First-principles data

Crystal, Space group, Case, Functional, Remark, Result
YInV2O8, I-4m2, -, TM, -, hole mass (harmonic mean over directions) 3.892 m_e
GaAlSeS, P3m1, "sheet, 1 layer", rVV10, -, hole mass (harmonic mean over directions) 0.260 m_e
orthorhombic BaSr2CaS4, Cmmm, -, WC, -, hole mass (harmonic mean over directions) 0.521 m_e; shear modulus (Hill average) 33.13 GPa; Young's modulus (Hill average) 82.44 GPa; highest zone-centre vibration of the computed cell 245.4 cm⁻¹; Poisson's ratio (Hill average) 0.244; longitudinal speed of sound in a polycrystal 5.140 km/s
monoclinic Pb8S2Te5Se, P2/m, -, DFT (r2SCAN), doubtful, hole mass (harmonic mean over directions) 0.135 m_e
orthorhombic LaLuTa2N4O2, Fmm2, -, hybrid DFT (HSE06), -, hole mass (harmonic mean over directions) 0.512 m_e; median energy of the optical transitions 6.497 eV
Ba4SbBr5, C2/m, -, DFT (r2SCAN), doubtful, hole mass (harmonic mean over directions) 1.700 m_e
Ga2SeS, Pm, "sheet, 1 layer", r2SCAN+rVV10, -, hole mass (harmonic mean over directions) 3.044 m_e
Ba2Sr2SnS5, Cm, -, DFT (r2SCAN), -, hole mass (harmonic mean over directions) 0.444 m_e; median energy of the optical transitions 5.110 eV